First-principles data

## Ir(CH2CHCCH2)Cp adsorbed on Ir(111)
rev-vdW-DF2 results
Bader net charge Q_ads: 0.04 e
ΔΦ upon adsorption (1 adsorbate per 1.61 nm²): -1.28 eV
upper end of the adsorbate's harmonic vibrational spectrum: 3159 1/cm

## N2H4 adsorbed on Rh(211) precovered with 9.4 NH per nm², 1.07 nm² cell
rev-vdW-DF2 results
Bader net charge Q_ads: 0.13 e
ΔΦ (after minus before adsorption): -0.49 eV
upper end of the adsorbate's harmonic vibrational spectrum: 3378 1/cm

## CH3NH adsorbed at the Ru/Si-terminated (110) face of CsCl-type RuSi
rev-vdW-DF2 results
Bader net charge Q_ads: -0.61 e
ΔΦ upon adsorption (1 adsorbate per 0.97 nm²): -0.68 eV
upper end of the adsorbate's harmonic vibrational spectrum: 3361 1/cm

## H2S adsorbate on a hydroxylated monoclinic HfO2(-111) surface with terminal and bridging OH coverages of 2.3 and 2.3 per nm², respectively, molecularly adsorbed at 0.76 per nm²
r²SCAN+rVV10 results
sum of the net atomic Bader charges over the adsorbate: 0.02 e
VL shift upon adsorption: -0.05 eV

## CH3N(C)CH3/W(110) adsorption system
rev-vdW-DF2 results
Bader net charge Q_ads: -0.89 e
ΔΦ upon adsorption (1 adsorbate per 1.14 nm²): -0.80 eV
upper end of the adsorbate's harmonic vibrational spectrum: 3030 1/cm

## pyrrole adsorbed on bare NiAl(110), molecularly adsorbed at 1.08 per nm²
r²SCAN+rVV10 results
sum of the net atomic Bader charges over the adsorbate: 0.05 e
change in surface work function due to the adsorbate: -0.66 eV

## CH3CC/Co(0001) adsorption system
rev-vdW-DF2 results
Bader net charge Q_ads: -0.77 e
ΔΦ upon adsorption (1 adsorbate per 0.85 nm²): -0.48 eV
upper end of the adsorbate's harmonic vibrational spectrum: 3010 1/cm

## Ni/Si-terminated NiSi(111) with adsorbed CH3CHCHC
rev-vdW-DF2 results
Bader net charge Q_ads: -1.67 e
ΔΦ upon adsorption (1 adsorbate per 1.16 nm²): -0.46 eV
upper end of the adsorbate's harmonic vibrational spectrum: 3011 1/cm